orthorhombic VFeCoAu (Pmmm) by DFT-LDA (remark: doubtful: it includes the strain energy of another functional's geometry) -> ΔH_f -0.03 eV/atom
tetragonal CaCr₂In₄ (I4/mmm) by r²SCAN+rVV10 (remark: not the ground state) -> ΔH_f -0.11 eV/atom
W2CoPtSi2 (R-3m) by r²SCAN+rVV10 -> ΔH_f 0.35 eV/atom
orthorhombic VSn₂ (Fddd) by r2SCAN meta-GGA -> ΔH_f -0.02 eV/atom
La2Co2ZnCd (P-3m1) by r²SCAN+rVV10 (remark: doubtful: a missing or small moment may come from starting with too little spin, or none) -> ΔH_f 0.09 eV/atom
orthorhombic AlB₂N₂P (Imm2) by MS2 (remark: doubtful: it includes the strain energy of another functional's geometry) -> ΔH_f -0.62 eV/atom
orthorhombic ordered SrTe₀.₂₅Se₀.₇₅ (Imma) by PET-MAD-S 1.6+D3(BJ) (machine-learned potential) -> ΔH_f -2.33 eV/atom
monoclinic Mo₂WGa₃O₁₂ (C2/m) by DFT (PBEsol) -> ΔH_f -2.03 eV/atom
tetragonal WO₃ (P-42₁m) by DFT-LDA (remark: doubtful: it includes the strain energy of another functional's geometry) -> ΔH_f -2.53 eV/atom; vs measured: WO3 (P21/c): formation enthalpy = -200.84 kcal/mol (298 K, yellow form)
rhombohedral CsIF₆ (R-3) by r2SCAN meta-GGA -> ΔH_f -2.11 eV/atom
BaPbO2 (P4/mmm) by MACE-MPA-0 (machine-learned potential) -> ΔH_f -1.84 eV/atom
trigonal Sn₃Ti₂SSe₉ (P3m1) by rev-vdW-DF2 -> ΔH_f -0.65 eV/atom